Relaxed structures from a DFT study of these cases:
- an O vacancy with added 2 H near the interface of orthorhombic Hf0.5Zr0.5O2(100) on amorphous Al2O3
- an O vacancy near the interface of orthorhombic Hf0.5Zr0.5O2(100) on amorphous Al2O3

They can include metastable forms and reference structures, such as a clean host or a free molecule. Learned potentials proposed many of the starting structures, and made any amorphous part.

A periodic cell (Al54H2Hf25O180Zr25, charge +2), relaxed in r2SCAN:
286
Lattice="11.3069 0 0 0.0483 11.343 0 0 0 24.4208" pbc="T T T"
O 6.213 1.578 0.089
O 7.109 3.961 0.065
O 8.616 6.135 0.142
O 3.617 8.181 0.102
O 7.484 8.731 0.13
O 4.493 10.76 0.091
O 1.392 3.413 0.158
O 4.691 4.476 0.214
O 8.952 2.172 0.443
O 10.079 10.096 0.362
O 11.126 6.457 0.502
O 1.822 10.991 0.51
Zr 6.433 11.072 0.927
Zr 4.14 6.381 1.042
Zr 1.913 1.653 1.131
Zr 8.868 4.267 1.13
Zr 11.097 8.334 1.212
Hf 5.547 3.028 1.444
Hf 1.072 5.07 1.403
Hf 9.872 0.624 1.528
Hf 7.538 7.22 1.494
Hf 3.252 9.726 1.454
O 3.792 1.809 1.796
O 8.178 10.947 1.959
O 10.652 4.021 2.052
O 1.546 8.587 2.053
O 5.925 6.171 2.23
O 9.444 7.919 2.403
O 0.413 1.131 2.484
O 2.796 5.63 2.516
O 5.091 10.2 2.464
O 7.315 3.403 2.559
O 6.071 1.203 2.69
O 3.864 7.988 2.72
O 1.634 3.386 2.768
O 8.371 5.669 2.778
O 10.587 10.262 2.827
O 0.375 6.385 3.094
O 7.1 8.535 3.105
O 2.646 10.93 3.113
O 9.392 1.756 3.198
O 4.881 3.925 3.211
Zr 4.355 0.633 3.7
Zr 8.813 9.657 3.685
Zr 11.148 2.886 3.763
Zr 6.593 5.118 3.846
Zr 2.115 7.416 3.77
Hf 7.555 1.837 4.053
Hf 3.073 4.074 4.093
Hf 9.88 6.365 4.054
Hf 5.326 8.645 4.069
Hf 0.805 10.891 4.07
O 3.168 2.01 4.612
O 0.941 8.851 4.631
O 7.715 11.108 4.613
O 10 4.331 4.653
O 5.447 6.604 4.7
O 0.148 1.267 5.119
O 2.414 5.811 5.122
O 9.215 8.087 5.079
O 4.687 10.38 5.111
O 6.939 3.523 5.19
O 5.798 1.297 5.354
O 1.3 3.543 5.391
O 8.092 5.824 5.374
O 3.549 8.115 5.367
O 10.354 10.365 5.399
O 8.845 2.016 5.819
O 4.341 4.272 5.842
O 11.127 6.555 5.803
O 6.62 8.838 5.801
O 2.08 11.066 5.827
Zr 1.956 1.775 6.377
Zr 8.75 4.075 6.393
Zr 4.23 6.349 6.388
Zr 11.007 8.622 6.362
Zr 6.513 10.893 6.36
Hf 9.988 0.607 6.689
Hf 5.506 2.863 6.724
Hf 0.965 5.133 6.699
Hf 7.756 7.41 6.69
Hf 3.263 9.685 6.71
O 3.796 1.696 7.28
O 10.582 3.977 7.309
O 6.082 6.244 7.263
O 1.537 8.561 7.283
O 8.329 10.806 7.288
O 0.456 1.098 7.732
O 2.731 5.638 7.712
O 7.274 3.392 7.779
O 9.524 7.938 7.753
O 5.051 10.181 7.779
O 6.166 1.134 8.018
O 1.624 3.363 8.024
O 8.452 5.652 7.995
O 3.901 7.934 7.985
O 10.671 10.182 7.995
O 9.409 1.749 8.48
O 4.916 3.954 8.496
O 0.372 6.274 8.451
O 7.171 8.499 8.455
O 2.688 10.788 8.493
Zr 4.396 0.565 9.003
Zr 11.116 2.848 9.024
Zr 6.63 5.138 9.016
Zr 2.106 7.382 8.97
Zr 8.872 9.702 9.027
Hf 3.099 3.99 9.317
Hf 9.865 6.401 9.324
Hf 0.822 10.813 9.267
Hf 7.612 1.853 9.391
Hf 5.381 8.56 9.356
O 5.368 6.52 9.838
O 3.222 1.957 9.917
O 0.935 8.816 9.924
O 7.722 11.153 9.943
O 10.14 4.382 10.052
O 2.435 5.709 10.235
O 0.193 1.171 10.312
O 7.035 3.566 10.39
O 9.26 8.114 10.412
O 4.732 10.315 10.476
O 8.089 5.847 10.566
O 3.504 8.037 10.637
O 10.295 10.437 10.603
O 5.773 1.326 10.695
O 1.325 3.456 10.666
O 6.722 8.841 11.031
O 11.112 6.662 11.139
O 8.929 2.018 11.166
O 4.369 4.202 11.245
O 2.112 10.91 11.205
Zr 1.887 1.574 11.489
Zr 4.101 6.237 11.611
Zr 11.021 8.766 11.624
Zr 6.567 10.831 11.629
Zr 8.678 4.126 11.681
Hf 0.79 5.098 11.725
Hf 7.843 7.374 11.952
Hf 3.363 9.523 12.005
Hf 10.054 0.622 12.169
Hf 5.369 2.696 12.164
O 5.92 6.671 12.371
O 3.443 1.977 12.722
O 10.59 4.158 12.712
O 8.464 10.683 12.699
O 2.307 5.828 12.762
O 1.504 8.502 12.811
O 0.435 1.669 12.94
H 5.124 9.802 12.856
O 7.119 3.29 12.984
O 8.332 5.667 13.146
O 9.597 8.058 13.118
O 11.153 10.346 13.075
O 5.996 0.744 13.208
O 3.863 7.707 13.349
O 7.236 8.326 13.767
O 9.471 1.982 13.92
Al 5.603 7.581 13.949
O 2.965 10.406 13.918
Al 11.011 2.987 14.023
Al 2.151 7.109 14.064
Al 8.615 9.482 14.06
Al 1.218 9.834 14.146
Al 2.964 2.781 14.221
O 1.458 3.667 14.342
O 4.451 3.672 14.283
Al 7.936 2.668 14.395
H 2.808 0.598 14.578
O 0.337 6.429 14.582
Al 10.114 7.299 14.724
Al 7.68 5.637 14.787
O 5.92 5.998 14.848
Al 6.34 0.272 14.86
O 2.594 1.349 15.194
Al 4.456 5.089 15.276
O 1.863 8.445 15.294
Al 4.006 9.818 15.261
O 7.724 10.499 15.262
O 2.804 5.839 15.363
O 10.004 9.001 15.355
O 6.972 1.744 15.489
O 8.064 4.063 15.474
Al 0.952 4.988 15.499
O 5.146 8.46 15.486
O 0.733 10.855 15.579
O 10.746 3.935 15.652
O 8.849 6.591 15.739
O 5.005 11.207 15.819
Al 10.925 9.924 16.549
Al 1.757 0.551 16.582
Al 9.339 3.952 16.734
O 3.018 10.148 16.733
O 4.409 4.832 17.023
Al 6.046 8.122 17.039
Al 2.165 8.637 17.044
Al 8.142 10.28 16.966
Al 7.327 1.958 17.189
O 9.08 2.269 17.309
O 1.208 5.244 17.28
O 7.785 8.609 17.333
O 6.585 6.443 17.445
O 9.753 10.871 17.4
Al 2.947 5.696 17.55
Al 4.377 11.11 17.579
O 7.219 0.266 17.744
O 0.509 1.227 17.688
Al 8.506 6.875 17.709
O 3.147 7.424 17.781
O 0.638 9.159 17.784
O 2.931 0.927 17.869
O 6.436 3.192 17.888
Al 5.931 4.826 17.946
O 5.264 9.444 17.893
O 8.928 5.076 18.018
Al 10.126 1.124 18.249
O 10.301 7.145 18.267
Al 0.22 5.883 18.621
O 5.068 0.251 19.111
Al 1.673 1.177 19.171
Al 11.306 8.353 19.312
O 3.13 5.409 19.356
Al 6.938 0.117 19.492
O 1.225 7.059 19.46
Al 5.003 9.291 19.619
O 10.249 2.162 19.737
O 1.681 2.921 19.711
O 5.862 4.941 19.701
O 7.963 6.835 19.715
O 10.845 4.782 19.796
Al 3.071 7.293 19.814
O 3.21 9.252 19.835
O 8.849 0.221 19.913
O 5 7.538 19.865
O 0.538 11.226 19.948
Al 9.03 5.167 19.973
O 9.794 8.934 20.129
O 4.463 2.851 20.347
O 8.131 3.719 20.317
Al 3.079 3.919 20.261
Al 6.288 6.482 20.348
O 6.486 10.003 20.347
O 6.851 1.637 20.366
Al 0.099 3.254 20.42
O 2.746 0.595 20.516
Al 4.432 1.106 20.499
Al 6.296 3.382 20.51
Al 8.643 2.014 20.61
Al 2.04 10.286 20.748
Al 10.278 10.609 20.658
O 0.791 8.985 20.958
Al 8.888 7.724 21.151
O 9.298 6.021 21.573
O 3.019 7.21 21.794
O 2.528 4.32 21.942
O 5.008 0.29 21.975
O 0.242 2.778 22.115
O 6.392 6.261 22.082
O 7.73 8.714 22.065
Al 6.338 10.295 22.103
O 6.264 3.503 22.306
O 8.778 2.063 22.375
O 0.46 6.372 22.419
Al 0.27 8.132 22.402
O 2.771 10.127 22.412
O 10.299 10.603 22.402
O 5.285 8.906 22.54
Al 2.12 5.925 22.64
Al 3.581 8.583 22.806
Al 1.815 2.999 22.919
O 9.867 8.017 22.898
Al 3.648 0.148 23.126
Al 6.568 7.788 23.12
Al 10.055 6.017 23.29
O 2.755 1.62 23.388
Al 7.348 2.469 23.423
Al 10.207 2.479 23.402
Al 6.056 4.969 23.407
Al 8.846 9.603 23.409
O 7.454 10.898 23.363
O 10.036 4.234 23.761
O 0.824 8.952 23.82
Al 0.259 10.697 23.811
O 11.158 1.116 24.231
O 5.926 6.684 24.343
O 2.41 5.847 24.366

A periodic cell (Al54H2Hf25O180Zr25, charge +2), relaxed in r2SCAN:
286
Lattice="11.3069 0 0 0.0483 11.343 0 0 0 24.4208" pbc="T T T"
O 6.192 1.585 0.088
O 7.096 3.961 0.064
O 8.609 6.127 0.147
O 3.607 8.184 0.096
O 7.491 8.717 0.112
O 4.481 10.766 0.079
O 1.386 3.412 0.17
O 4.68 4.48 0.21
O 10.063 10.099 0.359
O 8.939 2.172 0.457
O 11.116 6.46 0.513
O 1.802 10.991 0.514
Zr 6.412 11.083 0.929
Zr 4.127 6.385 1.037
Zr 1.898 1.647 1.135
Zr 8.854 4.262 1.136
Zr 11.081 8.342 1.213
Hf 5.527 3.034 1.443
Hf 1.06 5.07 1.408
Hf 3.234 9.729 1.442
Hf 9.853 0.624 1.527
Hf 7.526 7.217 1.486
O 3.777 1.812 1.797
O 8.16 10.943 1.956
O 10.636 4.028 2.061
O 1.53 8.59 2.055
O 5.91 6.168 2.223
O 9.428 7.917 2.405
O 0.391 1.133 2.488
O 2.782 5.632 2.52
O 5.071 10.204 2.454
O 7.294 3.405 2.564
O 6.054 1.205 2.69
O 3.847 7.99 2.716
O 1.615 3.387 2.775
O 8.353 5.67 2.779
O 10.569 10.257 2.825
O 0.361 6.386 3.104
O 7.08 8.536 3.094
O 2.625 10.937 3.106
O 9.371 1.755 3.203
O 4.861 3.926 3.212
Zr 4.332 0.638 3.698
Zr 8.79 9.659 3.678
Zr 11.127 2.889 3.764
Zr 6.573 5.12 3.843
Zr 2.098 7.42 3.768
Hf 9.861 6.368 4.05
Hf 7.534 1.84 4.055
Hf 3.053 4.079 4.093
Hf 5.308 8.648 4.06
Hf 0.784 10.896 4.066
O 3.146 2.014 4.612
O 0.93 8.856 4.636
O 7.693 11.111 4.604
O 9.976 4.334 4.653
O 5.419 6.603 4.693
O 0.125 1.273 5.122
O 2.39 5.816 5.129
O 9.197 8.092 5.08
O 4.663 10.38 5.095
O 6.913 3.528 5.197
O 5.779 1.297 5.361
O 1.28 3.549 5.397
O 8.068 5.829 5.368
O 3.534 8.114 5.369
O 10.339 10.371 5.398
O 8.82 2.021 5.824
O 4.319 4.278 5.839
O 11.099 6.56 5.81
O 6.603 8.84 5.786
O 2.057 11.075 5.821
Zr 1.927 1.781 6.377
Zr 8.724 4.08 6.386
Zr 4.211 6.348 6.384
Zr 10.988 8.631 6.365
Zr 6.495 10.889 6.353
Hf 9.965 0.611 6.689
Hf 5.481 2.866 6.729
Hf 0.938 5.142 6.696
Hf 7.753 7.42 6.682
Hf 3.23 9.689 6.696
O 3.764 1.713 7.271
O 10.553 3.981 7.295
O 6.067 6.26 7.257
O 1.512 8.556 7.287
O 8.317 10.801 7.266
O 0.427 1.113 7.741
O 2.704 5.642 7.721
O 5.019 10.187 7.742
O 7.255 3.395 7.798
O 9.516 7.939 7.761
O 6.12 1.149 8.038
O 1.572 3.38 8.038
O 8.437 5.671 7.985
O 3.864 7.935 7.996
O 10.66 10.193 8.002
O 7.164 8.518 8.426
O 9.373 1.736 8.494
O 4.881 3.987 8.475
O 0.35 6.275 8.468
O 2.656 10.81 8.472
Zr 4.352 0.579 9.003
Zr 11.057 2.878 9.029
Zr 6.627 5.13 8.989
Zr 2.074 7.399 8.993
Zr 8.856 9.704 9.023
Hf 3.049 4.043 9.285
Hf 9.854 6.382 9.341
Hf 5.363 8.576 9.301
Hf 0.802 10.862 9.273
Hf 7.577 1.824 9.419
O 5.374 6.529 9.808
O 3.194 2.013 9.89
O 0.951 8.848 9.94
O 7.662 11.121 9.88
O 9.977 4.347 9.978
O 0.169 1.226 10.328
O 2.419 5.749 10.26
O 6.917 3.554 10.432
O 9.285 8.103 10.434
O 4.715 10.296 10.375
O 8.028 5.858 10.571
O 10.311 10.443 10.609
O 1.294 3.557 10.738
O 3.538 8.081 10.696
O 5.734 1.283 10.782
O 6.723 8.804 10.978
O 8.857 2.015 11.172
O 4.335 4.244 11.168
O 11.161 6.625 11.204
O 2.126 11.011 11.171
Zr 1.891 1.663 11.49
Zr 4.164 6.256 11.52
Zr 11.059 8.769 11.639
Zr 6.483 10.71 11.628
Zr 8.65 4.141 11.68
Hf 0.915 5.159 11.957
Hf 7.87 7.403 11.964
Hf 3.399 9.649 11.982
Hf 10.06 0.64 12.123
Hf 5.37 2.821 12.08
O 5.82 6.825 12.443
O 10.523 4.179 12.646
O 3.503 1.986 12.698
O 8.47 10.743 12.669
O 2.518 6.119 12.774
O 0.423 1.671 12.937
O 1.527 8.633 12.858
O 7.105 3.306 13.013
H 7.258 0.969 13.105
O 8.272 5.707 13.14
O 9.637 8.084 13.129
O 11.074 10.374 13.112
O 6.316 0.767 13.299
O 7.291 8.463 13.681
O 3.869 8.236 13.788
O 9.441 2.024 13.893
Al 10.999 3.013 13.936
O 1.464 3.903 13.949
Al 5.686 7.711 14.025
Al 8.716 9.56 14.041
O 2.833 10.634 13.968
O 4.441 3.814 14.145
Al 2.17 7.288 14.113
Al 2.96 2.88 14.15
Al 1.117 9.918 14.215
H 2.822 0.242 14.252
Al 7.952 2.751 14.441
O 0.346 6.392 14.417
Al 10.194 7.363 14.732
Al 7.722 5.697 14.822
O 5.966 6.06 14.854
Al 6.433 0.246 15.031
Al 4.189 9.713 15.074
Al 4.481 5.163 15.232
O 2.444 1.739 15.281
O 7.862 10.534 15.308
Al 1.009 5.023 15.404
O 2.808 5.906 15.352
O 1.531 8.466 15.354
O 10.076 9.054 15.377
O 7 1.8 15.526
O 8.155 4.128 15.495
O 10.868 3.879 15.59
O 5.497 8.544 15.582
O 0.742 10.972 15.647
O 8.922 6.645 15.729
O 4.999 11.234 15.775
Al 1.622 0.889 16.506
O 3.248 9.85 16.569
Al 11.029 9.929 16.613
Al 9.46 3.937 16.722
O 4.441 4.861 16.976
Al 2.186 8.604 17.028
Al 8.266 10.272 17.014
Al 6.19 8.138 17.134
Al 7.366 1.986 17.225
O 1.206 5.248 17.224
O 9.115 2.285 17.315
O 7.915 8.614 17.424
Al 2.954 5.664 17.544
O 6.689 6.426 17.459
O 9.852 10.874 17.47
Al 4.328 10.974 17.509
O 7.287 0.27 17.718
O 0.465 1.434 17.737
Al 8.602 6.868 17.726
O 2.778 0.632 17.822
O 3.132 7.377 17.804
O 6.466 3.219 17.902
Al 5.945 4.844 17.939
O 0.729 9.189 17.863
O 9.078 5.073 18.002
O 5.365 9.431 17.976
Al 10.124 1.146 18.304
O 10.367 7.171 18.253
Al 0.235 5.863 18.608
O 5.059 0.334 18.988
Al 1.647 1.115 19.161
O 3.13 5.357 19.338
Al 0.048 8.343 19.337
Al 6.884 0.125 19.442
O 1.238 7.015 19.494
O 1.699 2.867 19.736
O 5.855 4.935 19.695
O 8.012 6.794 19.722
Al 5.017 9.226 19.662
O 10.227 2.162 19.797
O 10.889 4.77 19.818
Al 3.077 7.251 19.805
O 8.832 0.218 19.912
O 5.024 7.484 19.874
O 3.236 9.212 19.856
O 0.517 11.213 19.941
Al 9.074 5.14 19.996
O 9.823 8.91 20.144
O 4.463 2.838 20.342
O 8.125 3.717 20.313
Al 3.074 3.888 20.271
Al 4.434 1.088 20.442
O 6.838 1.633 20.352
Al 0.119 3.23 20.435
Al 6.33 6.45 20.354
O 6.442 10.049 20.358
O 2.755 0.558 20.488
Al 6.285 3.376 20.496
Al 8.621 2.003 20.628
Al 10.255 10.603 20.649
Al 2.056 10.261 20.741
O 0.819 8.968 20.973
Al 8.911 7.707 21.166
O 9.318 6 21.593
O 3.039 7.187 21.799
O 2.525 4.311 21.948
O 4.995 0.309 21.956
O 7.734 8.713 22.041
O 0.237 2.774 22.134
O 6.424 6.255 22.087
Al 6.32 10.323 22.107
O 6.251 3.508 22.298
O 8.754 2.063 22.39
O 0.465 6.372 22.437
Al 0.271 8.129 22.412
O 2.772 10.122 22.413
O 10.288 10.598 22.396
O 5.287 8.909 22.527
Al 2.123 5.919 22.643
Al 3.584 8.577 22.797
Al 1.807 2.999 22.93
O 9.865 8.011 22.904
Al 3.642 0.155 23.107
Al 6.573 7.792 23.108
Al 10.061 6.01 23.305
O 2.737 1.614 23.394
Al 7.321 2.476 23.419
Al 10.193 2.477 23.408
Al 6.05 4.973 23.404
Al 8.837 9.601 23.4
O 7.439 10.897 23.37
O 10.035 4.229 23.778
O 0.813 8.957 23.828
Al 0.243 10.699 23.808
O 11.14 1.114 24.235
O 5.909 6.693 24.333
O 2.4 5.843 24.372

A periodic cell (Al54H2Hf25O180Zr25, charge +2), relaxed in r2SCAN:
286
Lattice="11.3069 0 0 0.0483 11.343 0 0 0 24.4208" pbc="T T T"
O 6.205 1.589 0.102
O 7.107 3.972 0.081
O 3.624 8.188 0.092
O 7.507 8.712 0.107
O 4.498 10.761 0.084
O 1.413 3.417 0.173
O 4.69 4.48 0.215
O 8.628 6.132 0.162
O 10.07 10.108 0.365
O 8.938 2.178 0.457
O 11.134 6.471 0.515
O 1.818 11.001 0.514
Zr 6.417 11.091 0.943
Zr 4.137 6.387 1.037
Zr 1.904 1.653 1.144
Zr 8.863 4.27 1.15
Zr 11.084 8.351 1.22
Hf 1.071 5.074 1.407
Hf 3.242 9.731 1.448
Hf 9.856 0.631 1.538
Hf 5.534 3.04 1.455
Hf 7.534 7.224 1.494
O 3.783 1.814 1.807
O 8.164 10.945 1.966
O 10.647 4.031 2.068
O 1.536 8.596 2.055
O 5.916 6.172 2.225
O 9.431 7.926 2.412
O 0.395 1.139 2.497
O 2.784 5.64 2.518
O 5.072 10.212 2.468
O 7.297 3.411 2.579
O 6.056 1.21 2.704
O 3.852 7.996 2.718
O 1.62 3.392 2.782
O 8.355 5.676 2.79
O 10.571 10.266 2.83
O 0.36 6.39 3.108
O 7.08 8.54 3.107
O 2.626 10.938 3.113
O 9.37 1.759 3.213
O 4.86 3.934 3.22
Zr 4.331 0.642 3.71
Zr 8.793 9.666 3.693
Zr 11.128 2.896 3.776
Zr 2.097 7.425 3.771
Zr 6.573 5.127 3.854
Hf 7.532 1.846 4.074
Hf 3.052 4.082 4.104
Hf 9.862 6.372 4.064
Hf 5.306 8.652 4.073
Hf 0.784 10.902 4.077
O 3.143 2.016 4.626
O 0.914 8.858 4.634
O 7.683 11.111 4.622
O 9.969 4.335 4.664
O 5.414 6.607 4.701
O 0.118 1.276 5.134
O 2.385 5.819 5.131
O 9.187 8.094 5.089
O 4.66 10.386 5.118
O 6.905 3.536 5.212
O 5.772 1.305 5.376
O 1.276 3.549 5.404
O 8.063 5.835 5.385
O 3.524 8.122 5.366
O 10.322 10.376 5.398
O 8.806 2.022 5.839
O 11.092 6.561 5.817
O 6.586 8.841 5.814
O 2.05 11.075 5.83
O 4.308 4.28 5.854
Zr 1.921 1.782 6.391
Zr 8.711 4.085 6.408
Zr 4.193 6.357 6.392
Zr 10.978 8.632 6.366
Zr 6.478 10.897 6.372
Hf 9.951 0.612 6.702
Hf 5.468 2.873 6.748
Hf 0.924 5.137 6.711
Hf 7.729 7.415 6.705
Hf 3.227 9.69 6.714
O 3.759 1.706 7.293
O 10.543 3.97 7.304
O 6.047 6.253 7.268
O 1.505 8.559 7.28
O 8.295 10.803 7.293
O 2.691 5.645 7.726
O 0.416 1.107 7.751
O 7.238 3.4 7.819
O 9.494 7.943 7.772
O 5.013 10.19 7.793
O 1.572 3.376 8.046
O 8.412 5.669 8.004
O 3.861 7.94 7.989
O 10.641 10.186 7.986
O 6.112 1.146 8.055
O 9.356 1.732 8.51
O 4.863 3.983 8.501
O 0.326 6.262 8.467
O 7.137 8.505 8.479
O 2.649 10.803 8.478
Zr 4.34 0.583 9.029
Zr 11.063 2.857 9.041
Zr 6.583 5.158 9.022
Zr 2.061 7.389 8.989
Zr 8.857 9.689 9.018
Hf 3.036 4.043 9.326
Hf 5.327 8.582 9.349
Hf 0.785 10.838 9.274
Hf 7.552 1.86 9.425
Hf 9.835 6.375 9.357
O 5.332 6.554 9.836
O 3.183 1.999 9.923
O 0.866 8.806 9.907
O 7.648 11.121 9.926
O 9.982 4.33 9.996
O 0.135 1.198 10.342
O 2.375 5.746 10.263
O 6.9 3.576 10.446
O 9.222 8.101 10.44
O 4.695 10.323 10.505
O 8.019 5.854 10.58
O 3.464 8.094 10.645
O 10.258 10.429 10.594
O 1.281 3.49 10.731
O 5.722 1.323 10.776
O 6.64 8.827 11.078
O 2.054 10.936 11.094
O 8.798 1.98 11.197
O 4.299 4.294 11.202
O 11.073 6.593 11.203
Zr 1.879 1.577 11.516
Zr 4.084 6.341 11.61
Zr 10.993 8.738 11.624
Zr 6.541 10.782 11.6
Zr 8.628 4.143 11.684
Hf 0.834 5.088 11.91
Hf 7.825 7.37 11.993
Hf 3.291 9.607 12.04
Hf 10.03 0.618 12.139
Hf 5.317 2.881 12.111
O 5.884 6.698 12.414
O 3.484 1.972 12.708
O 10.48 4.113 12.659
O 8.414 10.672 12.694
O 2.387 5.998 12.755
O 1.474 8.56 12.781
O 0.415 1.617 12.941
H 7.111 1.334 13.016
O 7.118 3.292 13.033
O 11.02 10.335 13.091
O 8.311 5.679 13.156
O 9.596 8.061 13.156
O 6.29 0.857 13.253
O 3.88 7.875 13.45
O 2.62 10.701 13.716
O 7.242 8.343 13.791
O 9.466 1.966 13.898
Al 11.016 2.967 13.942
O 1.425 3.869 13.903
Al 5.621 7.603 14.018
O 4.433 3.775 14.113
Al 2.136 7.221 14.056
Al 8.653 9.486 14.069
Al 2.924 2.861 14.159
Al 1.087 9.935 14.166
Al 8.021 2.763 14.447
O 0.335 6.368 14.461
Al 4.027 10.569 14.728
Al 7.746 5.678 14.835
O 5.989 5.95 14.83
Al 10.199 7.351 14.752
Al 6.467 0.257 14.964
Al 4.495 5.102 15.231
O 2.814 5.852 15.342
O 1.565 8.473 15.264
O 7.795 10.454 15.336
Al 1.014 4.972 15.4
O 10.068 9.043 15.393
O 7.121 1.759 15.502
O 2.408 1.985 15.497
O 8.208 4.118 15.522
O 10.891 3.816 15.602
O 0.752 10.974 15.639
O 5.354 8.179 15.729
O 4.97 0.243 15.837
O 8.933 6.635 15.754
H 4.57 8.733 15.969
O 3.443 9.842 16.285
Al 1.576 0.924 16.511
Al 11.036 9.93 16.607
Al 9.509 3.894 16.75
Al 2.265 8.683 16.891
O 4.454 4.861 16.98
Al 8.253 10.231 17.035
Al 7.39 1.956 17.209
O 1.209 5.248 17.216
Al 6.202 8.023 17.288
O 9.129 2.261 17.363
Al 2.955 5.701 17.488
O 6.763 6.333 17.485
O 7.901 8.572 17.47
O 9.846 10.838 17.481
Al 4.368 11.004 17.478
O 7.293 0.249 17.729
Al 8.659 6.835 17.713
O 3.148 7.433 17.732
O 2.719 0.456 17.804
O 0.447 1.413 17.775
O 0.818 9.21 17.808
O 6.467 3.173 17.886
Al 5.947 4.791 17.946
O 5.371 9.456 17.923
O 9.202 5.063 18.019
O 10.405 7.213 18.222
Al 10.11 1.107 18.364
Al 0.237 5.87 18.59
O 5.056 0.328 19
Al 1.645 1.083 19.16
O 3.163 5.387 19.3
Al 0.102 8.366 19.301
Al 6.901 0.148 19.446
O 1.268 7.024 19.46
Al 5.045 9.27 19.636
O 1.735 2.858 19.716
O 5.866 4.918 19.703
O 8.064 6.772 19.728
O 10.258 2.183 19.827
Al 3.094 7.265 19.762
O 5.119 7.509 19.75
O 8.88 0.239 19.889
O 10.943 4.798 19.858
O 3.276 9.206 19.858
O 0.526 11.191 19.945
Al 9.121 5.137 20.026
O 9.865 8.906 20.144
Al 3.099 3.91 20.238
O 4.48 2.84 20.346
O 8.142 3.731 20.317
Al 6.369 6.44 20.335
O 6.478 10.061 20.348
O 6.869 1.638 20.368
Al 0.166 3.242 20.44
O 2.763 0.552 20.483
Al 4.435 1.093 20.453
Al 6.303 3.375 20.524
Al 8.652 2.026 20.64
Al 2.085 10.251 20.746
Al 10.274 10.595 20.658
O 0.861 8.956 20.97
Al 8.947 7.705 21.17
O 9.338 5.999 21.622
O 3.091 7.183 21.772
O 2.549 4.322 21.924
O 5.008 0.305 21.954
O 7.758 8.713 22.034
O 0.274 2.785 22.143
O 6.425 6.257 22.073
Al 6.341 10.325 22.105
O 6.278 3.503 22.317
O 8.783 2.074 22.399
O 0.494 6.387 22.438
Al 0.291 8.14 22.414
O 2.799 10.118 22.413
O 10.303 10.601 22.401
O 5.311 8.907 22.51
Al 2.153 5.929 22.625
Al 3.612 8.573 22.789
Al 1.847 3.013 22.931
O 9.886 8.019 22.91
Al 3.659 0.154 23.117
Al 6.594 7.787 23.101
Al 10.087 6.017 23.322
O 2.765 1.62 23.395
Al 10.224 2.49 23.412
Al 6.062 4.974 23.41
Al 8.848 9.603 23.406
O 7.453 10.899 23.372
Al 7.359 2.477 23.451
O 10.06 4.236 23.796
O 0.824 8.97 23.833
Al 0.252 10.708 23.817
O 11.15 1.123 24.248
O 5.923 6.691 24.327
O 2.418 5.846 24.36
